Task: estimate the r²SCAN result for Li on the Al site (Li_Al) (6-fold site) in δ-Al3Ni2 (1-in-18 replacement).
Answer: lattice parameter a 3.997 Å, lattice parameter c 4.874 Å, ⟨d⟩ from the doped site to its 6 NNs 2.430 Å and relative variation of the volume per atom -0.174 %

Q: What does OFR2 give for In on the Ag site (In_Ag) in AgNCO [No. 148] (1-in-6 replacement)?
A: The calculated largest energy gap near the Fermi level is 2.686 eV and the calculated gap between the highest occupied and lowest unoccupied levels is 2.686 eV.